HSE06@PBE predicts that CdMgZnO₃ (space group P1, #1) has a computed electronic band gap of 2.56 eV.
DFT (PBEsol) predicts that Sr3Ca4La (space group Im-3m) has a theoretical density of 2.715 g cm⁻³, an avg. NN distance rNN of 3.822 Å, an a-axis lattice constant of 8.826 Å, a Sr–neighbour distance averaged over the 8 closest atoms of 3.822 Å and a La–neighbour distance averaged over the 8 closest atoms of 3.822 Å.
HSE06 hybrid DFT gives the (001) face of LaYO₃ (space group C2/m, #12) (film thickness 5.7 Å) an ionisation energy of 5.75 eV.
DFT (PBE) gives a neutral native Al interstitial in Hf₄Al₂CN (space group P-3m1, #164) (relative to the pure elements, supercell of 32 atoms) (remark: doubtful: it includes the strain energy of another functional's geometry) a defect formation energy of 0.57 eV.
r2SCAN meta-GGA gives Th₈Cd₃Cu (space group P422, #89) a mean density of states in a window of roughly ±0.4 eV centred on EF of 1.143 states/eV per atom.
PET-OMat-S+D3(BJ) (machine-learned potential) gives In₂SeS (space group R3m, #160) a second-order elastic constant C44 of 7.25 GPa and a Poisson's ratio from the Hill-averaged bulk and shear moduli of 0.289.
DFT (PBEsol) gives a substitutional Ge impurity at the B site in a sheet of BAs (site fraction 1/16) (remark: doubtful) an EA of 4.90 eV.
DFT (PBEsol) predicts that the (100) face of BAlN₂ (space group Pmn2₁, #31) (film thickness 7.1 Å) has an ionisation energy of 5.32 eV.
LAK gives In3P2As (space group Cm) a me* of 0.09 m0.
DFT (PBE) gives the (001) face of ZnP₂O₆ (space group C2/c, #15) (film thickness 7.1 Å) an EA of 4.90 eV.
DFT (PBE) predicts that HfGeSi₄N₈ (space group Pm, #6) (remark: doubtful) has an E_form of -0.89 eV per atom.
r2SCAN meta-GGA predicts that Sc₂Au₂SnGe (space group P-4m2, #115) has a computed electronic band gap of 0.29 eV.